DFT results

Compound	Space group	System	Functional	Remark	Result	experimental value
tetragonal InTe	-	uniaxially strained by +1.6% along [001]	GGA-PBEsol	-	strain energy per atom 1.281 meV per atom; tension-positive uniaxial stress 0.815 GPa	-
CuNCO	Cmcm	-	r2SCAN+rVV10	-	mh* (harmonic average over directions) 1.113 m₀; Hill shear modulus 14.88 GPa; VRH-averaged elastic modulus E 38.24 GPa; Poisson's ratio from the Hill-averaged bulk and shear moduli 0.285	-
TiPt2Al	P4/mmm	biaxially strained by -2% in the (001) plane	HSE	-	min. optical phonon freq. at Γ (imag. as negative) 79.88 1/cm	-
CsCl-type InSe	Pm-3m	-	GW (G₀W₀@PBEsol)	-	calculated bandgap 0.00 eV	InSe (layered): band gap = 1.29 eV (indirect)
Nb3Si5C8	P3m1	at 2 gigapascals	GGA-PBEsol	-	volume 11.6 Å3/atom	-
BaSr2MgTe4	P2/m	-	optB88-vdW	-	mh* (harmonic average over directions) 0.321 m₀	-
HfAu2	I4/mmm	at 6 gigapascals	WC	-	min. optical phonon freq. at Γ (imag. as negative) 113.2 1/cm	-
Sr4CuAuAs2	P4/mmm	P4/mmm atomic arrangement with 33% mixed pairs	HSE	doubtful	density of electronic states g(E) within roughly 0.4 eV on either side of the Fermi level 0.291 states/eV per atom	-